DFT results

Compound & Case & Functional & Remark & Result \\
\hline
amorphous In-Ga-Zn oxide (In:Ga:Zn = 2:2:1) & O atom (bonded to 2 In and 1 Ga; 2.47 Å from the defect) at interstitial H (charge -1; as a hydroxyl; nearest metals Ga at 2.7 Å, In at 2.7 Å, In at 2.8 Å, In at 2.9 Å and In at 3.1 Å) & r²SCAN & such values missed their lab check; a learned potential made the glass; metals trap two of the electrons, and in HSE06 such forms are almost never as stable as charge +1 & ¹⁷O quadrupole coupling constant (C_Q) 5.42 MHz; quadrupolar asymmetry 0.69 \\
amorphous InGaZnO4 quenched at 3 K/ps & O atom (bonded to 4 Zn at 1.89 to 2.10 Å), quenched structure 5, no defects & LAK on r2SCAN geometries & such values missed their lab check; a learned potential made the glass & ¹⁷O quadrupole coupling constant (C_Q) -1.67 MHz \\